{"compound": "AgCu₂Bi₄", "space_group": "R3̄m, rhombohedral", "system": "at p = 6 GPa", "method": "rMS-RPBEl", "near-Fermi-level density of states (DOS, window half-width ≈ 0.2 eV) [states/eV per atom]": 0.421}
{"compound": "AlB2-type TaB₂", "space_group": "P6/mmm, hexagonal", "method": "MS1", "near-Fermi-level density of states (DOS, window half-width ≈ 0.2 eV) [states/eV per atom]": 0.322, "Fermi velocity averaged over the Fermi surface [10⁵ m/s]": 9.195}
{"compound": "Nb₅Mn", "space_group": "P4/mmm, tetragonal", "method": "TPSS", "near-Fermi-level density of states (DOS, window half-width ≈ 0.2 eV) [states/eV per atom]": 0.958}
{"compound": "Ni₃AuCu₂", "space_group": "P6/mmm, hexagonal", "method": "EV93", "near-Fermi-level density of states (DOS, window half-width ≈ 0.2 eV) [states/eV per atom]": 0.969, "degree of spin polarisation around EF [%]": -56.91, "largest atomic spin magnetic moment [Bohr magnetons]": 0.392}
{"compound": "ScRh4In3", "space_group": "R-3m", "system": "+4.5% shear strain between [1-100] and [0001]", "method": "r2SCAN+SOC", "remark": "doubtful: the average over energy may be far from the value at the Fermi level itself, and can even change the other way", "near-Fermi-level density of states (DOS, window half-width ≈ 0.2 eV) [states/eV per atom]": 0.464}
{"compound": "Hf₅C₄N", "space_group": "R3̄m, rhombohedral", "method": "DFT-PBEsol", "near-Fermi-level density of states (DOS, window half-width ≈ 0.2 eV) [states/eV per atom]": 0.156}
{"compound": "LaCdIn2Al4", "space_group": "P4/mmm", "system": "+3% uniaxial strain along [110]", "method": "mBEEF", "near-Fermi-level density of states (DOS, window half-width ≈ 0.2 eV) [states/eV per atom]": 0.354, "strain energy per atom [meV per atom]": 2.515, "applied uniaxial stress (σ > 0 for tension) [GPa]": 1.153}
{"compound": "IrPt2PdSi4", "space_group": "Pm", "method": "DFT-PBEsol", "near-Fermi-level density of states (DOS, window half-width ≈ 0.2 eV) [states/eV per atom]": 0.231, "arithmetic mean of the Voigt and Reuss shear moduli [GPa]": 83.83, "aggregate Young's modulus Y (VRH) [GPa]": 221.1, "Poisson's ratio (Hill)": 0.319, "longitudinal sound speed in the polycrystalline material [km/s]": 5.258, "speed of sound (shear waves, polycrystal) [km/s]": 2.712}
{"compound": "MnCo4Al2Cd", "space_group": "Pmmm", "method": "mBEEF", "near-Fermi-level density of states (DOS, window half-width ≈ 0.2 eV) [states/eV per atom]": 0.469, "degree of spin polarisation around EF [%]": 20.47, "largest atomic spin magnetic moment [Bohr magnetons]": 3.100}
{"compound": "Ta2N", "space_group": "P-31m", "method": "rev-vdW-DF2", "near-Fermi-level density of states (DOS, window half-width ≈ 0.2 eV) [states/eV per atom]": 0.351}
{"compound": "InB₃N₃P", "space_group": "Amm2, orthorhombic", "method": "GFN1-xTB (tight binding)", "near-Fermi-level density of states (DOS, window half-width ≈ 0.2 eV) [states/eV per atom]": 0.333}
{"compound": "V2Pd3Pt3", "space_group": "Fmmm", "method": "DFT-PBEsol", "near-Fermi-level density of states (DOS, window half-width ≈ 0.2 eV) [states/eV per atom]": 1.105, "degree of spin polarisation around EF [%]": 81.66, "arithmetic mean of the Voigt and Reuss shear moduli [GPa]": 110.4, "aggregate Young's modulus Y (VRH) [GPa]": 287.7, "largest atomic spin magnetic moment [Bohr magnetons]": 1.326, "Poisson's ratio (Hill)": 0.303}
{"compound": "TiNb₄C₄", "space_group": "I4/m, tetragonal", "system": "[110] axis strained uniaxially by +1%", "method": "DFT-PBEsol", "near-Fermi-level density of states (DOS, window half-width ≈ 0.2 eV) [states/eV per atom]": 0.493, "strain energy per atom [meV per atom]": 1.496, "applied uniaxial stress (σ > 0 for tension) [GPa]": 3.955}
{"compound": "MnMo₅", "space_group": "Cmmm, orthorhombic", "method": "DFT-r2SCAN", "remark": "not the ground state", "near-Fermi-level density of states (DOS, window half-width ≈ 0.2 eV) [states/eV per atom]": 0.727, "degree of spin polarisation around EF [%]": 44.75, "arithmetic mean of the Voigt and Reuss shear moduli [GPa]": 96.39, "aggregate Young's modulus Y (VRH) [GPa]": 253.3, "largest atomic spin magnetic moment [Bohr magnetons]": 3.309, "Poisson's ratio (Hill)": 0.314}
{"compound": "TaPt₂Al₃", "space_group": "P4/mmm, tetragonal", "system": "at the lattice parameters of TaCo₂Al₃", "method": "MS0", "near-Fermi-level density of states (DOS, window half-width ≈ 0.2 eV) [states/eV per atom]": 0.380}
{"compound": "trigonal BaSi₂", "system": "[11̄00] axis strained uniaxially by -3%", "method": "MS-PBEl", "near-Fermi-level density of states (DOS, window half-width ≈ 0.2 eV) [states/eV per atom]": 0.248, "Fermi velocity averaged over the Fermi surface [10⁵ m/s]": 5.665, "strain energy per atom [meV per atom]": 7.027, "applied uniaxial stress (σ > 0 for tension) [GPa]": -2.914}
{"compound": "LuCoGa₅", "space_group": "P4/mmm, tetragonal", "method": "DFT-HSE06", "near-Fermi-level density of states (DOS, window half-width ≈ 0.2 eV) [states/eV per atom]": 0.206}
{"compound": "NbPt", "space_group": "Pmma, orthorhombic", "method": "LAK", "near-Fermi-level density of states (DOS, window half-width ≈ 0.2 eV) [states/eV per atom]": 0.808, "Fermi velocity averaged over the Fermi surface [10⁵ m/s]": 4.293}
{"compound": "CaLaRu4Ge4", "space_group": "P4/mmm", "method": "DFT-HSE06", "near-Fermi-level density of states (DOS, window half-width ≈ 0.2 eV) [states/eV per atom]": 0.354}
{"compound": "ZrPdAuIn", "space_group": "F4̄3m, cubic", "method": "vdW-DF-C09", "near-Fermi-level density of states (DOS, window half-width ≈ 0.2 eV) [states/eV per atom]": 0.439, "Fermi velocity averaged over the Fermi surface [10⁵ m/s]": 5.802}
{"compound": "MoZn", "space_group": "I4/mmm", "system": "+2% biaxial strain in the (100) plane, other dimensions held", "method": "optPBE-vdW", "near-Fermi-level density of states (DOS, window half-width ≈ 0.2 eV) [states/eV per atom]": 0.410}
{"compound": "NbRuGe", "space_group": "P6̄m2, hexagonal", "method": "DFT (LDA)", "near-Fermi-level density of states (DOS, window half-width ≈ 0.2 eV) [states/eV per atom]": 0.492, "Fermi velocity averaged over the Fermi surface [10⁵ m/s]": 5.750}
{"compound": "MoMn₃Se₄", "space_group": "P4̄3m, cubic", "system": "at the lattice parameters of MoMn₃Te₄", "method": "SOGGA", "remark": "doubtful", "near-Fermi-level density of states (DOS, window half-width ≈ 0.2 eV) [states/eV per atom]": 0.668, "degree of spin polarisation around EF [%]": -79.04, "largest atomic spin magnetic moment [Bohr magnetons]": 3.697}
{"compound": "VMnCoPt", "space_group": "Pmmm, orthorhombic", "method": "DFT-PBEsol", "remark": "doubtful", "near-Fermi-level density of states (DOS, window half-width ≈ 0.2 eV) [states/eV per atom]": 0.707, "Fermi velocity averaged over the Fermi surface [10⁵ m/s]": 3.695, "degree of spin polarisation around EF [%]": -5.68, "largest atomic spin magnetic moment [Bohr magnetons]": 1.998, "MAE per atom (> 0 for easy axis) [meV per atom]": -0.188, "magnetocrystalline anisotropy constant K (K > 0 for an easy axis) [MJ/m³]": -2.487}